{"formula": "an adlayer of OH on Si-terminated ZrSi2(021) (axes c < a < b)", "case": "0.92 nm² cell", "xc": "rev-vdW-DF2", "remark": "not checked against measurements; the surface itself rearranges; may be far too high, as forms that rebuild the surface were set aside", "mean reaction energy per adsorbate for forming the adlayer from H2O(g) and H2(g), at 15.3 nm⁻² [eV]": -1.12, "mean reaction energy per adsorbate for forming the adlayer from H2O(g) and H2(g), at 19.7 nm⁻² [eV]": -0.93}